DFT results

According to PET-OMat-S (machine-learned potential), a two-dimensional (2D) nanosheet of ordered WSe1.5Te0.5 has an average in-plane Young's modulus Y_2D of 97.50 N/m.
At the PET-OMat-S (machine-learned potential) level, a two-dimensional (2D) nanosheet of gallium telluride shows an average in-plane Young's modulus Y_2D of 53.46 N/m.
According to DFT (PBEsol), a two-dimensional (2D) nanosheet of Sb2SeTe2 has an average in-plane Young's modulus Y_2D of 59.30 N/m.
According to PW91, a two-dimensional (2D) nanosheet of antimony telluride has an average in-plane Young's modulus Y_2D of 55.55 N/m.
At the DFT (PBEsol) level, a two-dimensional (2D) nanosheet of SnSSe shows an average in-plane Young's modulus Y_2D of 64.68 N/m.
According to DFT (PBE), a sheet of BiOCl has an average in-plane Young's modulus Y_2D of 61.86 N/m.
According to DFT (PBEsol), a two-dimensional (2D) nanosheet of indium monotelluride has an average in-plane Young's modulus Y_2D of 43.49 N/m.
According to DFT (PBE), a sheet of TiSeTe (remark: doubtful: differences from other cells or methods may come from unequal k-meshes, smearings or other settings) has an average in-plane Young's modulus Y_2D of 47.92 N/m.
According to DFT (r2SCAN), a sheet of ZrSeTe has an average in-plane Young's modulus Y_2D of 55.39 N/m.
According to RPBE, a two-dimensional (2D) nanosheet of molybdenum ditelluride has an average in-plane Young's modulus Y_2D of 73.29 N/m.
At the revPBE level, a two-dimensional (2D) nanosheet of ZrPtSe4 shows an average in-plane Young's modulus Y_2D of 48.81 N/m.
According to vdW-DF-cx, a two-dimensional (2D) nanosheet of phosphorus has an average in-plane Young's modulus Y_2D of 55.60 N/m.